{"formula": "AbA BcB AbA BcB polytype of 4-layer WS2", "case": "stacking listed bottom to top, anions in uppercase, symmetric dual-gate doping, electronic temperature 300 K, fixed atomic positions", "xc": "DFT (LDA)", "remark": "not checked against measurements", "fraction of the 2DEG in layer 1 from the bottom at sheet density ns = 0.3×10¹³ cm⁻²": 0.18, "fraction of the 2DEG in layer 2 from the bottom at sheet density ns = 0.3×10¹³ cm⁻²": 0.28, "fraction of the 2DEG in layer 3 from the bottom at sheet density ns = 0.3×10¹³ cm⁻²": 0.40, "fraction of the 2DEG in layer 4 from the bottom at sheet density ns = 0.3×10¹³ cm⁻²": 0.14, "fraction of the 2DEG in layer 1 from the bottom at sheet density ns = 1×10¹³ cm⁻²": 0.20, "fraction of the 2DEG in layer 2 from the bottom at sheet density ns = 1×10¹³ cm⁻²": 0.27}
{"formula": "single gas-phase pair of neutral Rb and In atoms", "case": "lowest electronic state found, unrestricted calculation", "xc": "scalar-relativistic r2SCAN", "net number of unpaired electrons at 0.3 Å": 2, "net number of unpaired electrons at 0.35 Å": 2, "net number of unpaired electrons at 0.4 Å": 2, "net number of unpaired electrons at 0.45 Å": 4, "net number of unpaired electrons at 0.5 Å": 4, "net number of unpaired electrons at 0.6 Å": 4}
{"formula": "β-Si3N4(10-10) (bare starting surface) after loss of 4.5 N/nm² and uptake of 3 Cl per N lost", "case": "reaction N(surface) + 3 HCl(g) → 3 Cl(surface) + NH3(g), in-plane supercell area: 1.32 nm2", "xc": "RPA@PBEsol//r2SCAN+rVV10", "remark": "not checked against measurements; a rebuilt layer, which a real surface needn't reach", "mean energy change of the reaction on going from zero to this coverage [eV]": -3.83}
{"formula": "α-cristobalite SiO2(101) with 4.9 NH2 per nm²", "case": "band of the Si-N stretch of NH2 bonded to Si (mixed with the motion of the slab's own bonds; one mode per cell) at the reacting site after the step N-H* + Hf(NEtMe)4 → N-Hf(NEtMe)3* + HNEtMe, 1.6 nm² cell", "xc": "DFT-PBEsol", "remark": "such values missed their lab check in r2SCAN+rVV10; one of several forms of this termination; the product may have lower forms", "harmonic vibrational wavenumber ν̃ [1/cm]": 902}
{"formula": "gaseous IrCl2(OH)", "case": "name: dichloro(hydroxo)iridium", "xc": "B2GP-PLYP-D3(BJ)//ωB97X-D3(BJ)", "remark": "not checked against measurements; a ground state's spin is unsure; an electronic state is unsure", "ionization energy without geometry relaxation [eV]": 9.24}
{"formula": "low-density a-InGaZnO4 model with ρ = 5.24 g·cm⁻³", "case": "O atom (bonded to 2 In, 1 Ga and 1 Zn; 3.44 Å from the defect) at interstitial H (charge -1; as H on metal; nearest metals Zn at 1.8 Å, In at 1.9 Å, In at 2.8 Å, Ga at 2.8 Å and In at 3.1 Å)", "xc": "DFT-r2SCAN", "remark": "not checked against measurements; a learned potential made the glass; usually not the lowest form at this charge; without the cell's charged background, about 0.2 eV higher per unit of positive charge; with the core hole its sign may differ", "ΔEB(O 1s, initial state) with respect to the pristine-film O average [eV]": -0.17, "initial-state O 1s core-level shift (CLS) from the same atom's binding energy in the pristine structure [eV]": 0.04}
{"formula": "an isolated pair of neutral Ni and Pb atoms", "case": "lowest electronic state found, relative to the separate atoms", "xc": "scalar-relativistic PBE0", "remark": "not checked against measurements; lacks spin-orbit coupling, which matters here", "interaction energy at a separation of 1.6 Å [eV]": 11.52, "interaction energy at a separation of 1.8 Å [eV]": 3.158, "interaction energy at a separation of 2 Å [eV]": -0.192, "interaction energy at a separation of 2.2 Å [eV]": -1.441}
{"formula": "gaseous BiH3", "case": "name: bismuth trihydride", "xc": "B2GP-PLYP-D3(BJ)//ωB97X-D3(BJ)", "remark": "not checked against measurements; the ion is at best metastable", "adiabatic electron affinity [eV]": -0.44, "vertical photodetachment energy of the anion [eV]": 0.64}
{"formula": "second transition state in the aqueous cleavage of the Si-Si bond of Si(OSiH3)(SiH3)(OH)-SiH3 (a cluster model of silicon with oxygen) by OH⁻", "case": "3 further explicit waters, etchant at 1 mol/L, associative path; at this point: Si-Si breaks", "xc": "B3LYP-D4/C-PCM", "Si-Si bond distance (bond to the leaving group) [angstrom]": 3.069, "imaginary frequency magnitude [1/cm]": 76}
{"formula": "clean W(100)", "case": "one impact of a neutral 8 eV He atom, incident along the normal, on a line that passes 1.18 Å from W at the top and 1.37 Å from W 1.5 Å below the top, slab at 0 K, at the moment of the greatest force on the projectile", "xc": "DFT-r2SCAN", "remark": "not checked against measurements; one trajectory, not a mean", "potential energy referenced to the undisturbed surface and a distant projectile [eV]": 6.56}
{"formula": "an isolated pair of neutral W and Pb atoms", "case": "lowest electronic state found, head-on collision, by centre-of-mass energy", "xc": "scalar-relativistic MP2", "remark": "not checked against measurements; lacks spin-orbit coupling, which matters here", "closest-approach distance at 30 eV [angstrom]": 1.575, "closest-approach distance at 100 eV [angstrom]": 1.291}
{"formula": "SiH4 adsorbed on GaN(0001), with OH on three in four of the top Ga atoms and H2O on the rest", "case": "coverage 0.95 per nm², intact", "xc": "rev-vdW-DF2//r2SCAN+rVV10", "remark": "not checked against measurements; the slab has an unscreened polarization field; the surface is metastable, as it has a lower form; at best metastable, as a reacted form is lower in r2SCAN+rVV10", "electronic adsorption energy ΔE_ads, exothermic negative [eV]": -0.18}